Computed values

With DFT-PBEsol, we obtain for Ga5AlP6 (Pm) a minimum first-shell distance around P of 2.352 Å and a longest center-to-vertex distance in the P coordination polyhedron of 2.363 Å.
With DFT-PBE, we obtain for InGa5P6 (Cm) a minimum first-shell distance around P of 2.351 Å and a longest center-to-vertex distance in the P coordination polyhedron of 2.540 Å.
Calculations on Ag3PO4 (C2/c) with DFT-PBE yield a minimum first-shell distance around P of 1.565 Å and a longest center-to-vertex distance in the P coordination polyhedron of 1.568 Å.
Calculations on monoclinic Ta2N2PCl (No. 7) with DFT-PBE yield a minimum first-shell distance around P of 2.527 Å and a longest center-to-vertex distance in the P coordination polyhedron of 2.535 Å.
With DFT-PBE, we obtain for monoclinic BaPSe3 (No. 14) a minimum first-shell distance around P of 2.202 Å and a longest center-to-vertex distance in the P coordination polyhedron of 2.273 Å.
Calculations on In4AlP5 (Cm) with DFT-PBEsol yield a minimum first-shell distance around P of 2.369 Å and a longest center-to-vertex distance in the P coordination polyhedron of 2.555 Å.
Calculations on monoclinic ordered In0.5Al0.5P0.5As0.5 (No. 6) with DFT (r2SCAN) yield a minimum first-shell distance around P of 2.375 Å and a longest center-to-vertex distance in the P coordination polyhedron of 2.575 Å.
With DFT-PBEsol, we obtain for monoclinic ordered Ta0.5Nb0.5As0.25P0.75 (No. 5) a minimum first-shell distance around P of 2.506 Å and a longest center-to-vertex distance in the P coordination polyhedron of 2.552 Å.
With DFT-PBEsol, we obtain for monoclinic Ga6P3As2Sb (No. 8) a minimum first-shell distance around P of 2.343 Å and a longest center-to-vertex distance in the P coordination polyhedron of 2.414 Å.
With DFT-PBE, we obtain for Ga3AlP3As (Cm) a minimum first-shell distance around P of 2.369 Å and a longest center-to-vertex distance in the P coordination polyhedron of 2.404 Å.
With DFT-PBEsol, we obtain for GaPN2O (Cm) a minimum first-shell distance around P of 1.567 Å and a longest center-to-vertex distance in the P coordination polyhedron of 1.670 Å.
Calculations on monoclinic Ga6PAs2Sb3 (No. 6) with DFT-PBEsol yield a minimum first-shell distance around P of 2.349 Å and a longest center-to-vertex distance in the P coordination polyhedron of 2.466 Å.
Calculations on monoclinic CrTaP8 (No. 5) with DFT-PBEsol yield a minimum first-shell distance around P of 2.181 Å and a longest center-to-vertex distance in the P coordination polyhedron of 2.472 Å.
With DFT-PBE, we obtain for monoclinic ZnFePBr (No. 6) a minimum first-shell distance around P of 2.297 Å and a longest center-to-vertex distance in the P coordination polyhedron of 2.514 Å.
Calculations on monoclinic Au2P3 (No. 12) with DFT (r2SCAN) yield a minimum first-shell distance around P of 2.202 Å and a longest center-to-vertex distance in the P coordination polyhedron of 2.350 Å.
With DFT (r2SCAN), we obtain for Nb3AsP2 (C2) a minimum first-shell distance around P of 2.518 Å and a longest center-to-vertex distance in the P coordination polyhedron of 2.583 Å.